Computed values

VOF3 (space group Pc) / r2SCAN + spin-orbit coupling / spin-splitting energy ΔE (VB) 3 meV / CB spin splitting 5 meV
Ag2PbGeF8 (space group P2/m, No. 10) / r2SCAN + spin-orbit coupling / spin-splitting energy ΔE (VB) 0.00 meV / valence-band linear Rashba/Dresselhaus spin-splitting coefficient 0.00 eV Å / CB spin splitting 0.00 meV / linear spin-splitting coefficient of the conduction band 0.00 eV Å
Pb2CdUO8 (space group Cmmm) / r2SCAN + spin-orbit coupling / spin-splitting energy ΔE (VB) 0.00 meV / valence-band linear Rashba/Dresselhaus spin-splitting coefficient 0.00 eV Å / CB spin splitting 0.00 meV / linear spin-splitting coefficient of the conduction band 0.00 eV Å
C13H16O4S (space group P2_1, No. 4) / r2SCAN + spin-orbit coupling / spin-splitting energy ΔE (VB) 0.00 meV / CB spin splitting 0.00 meV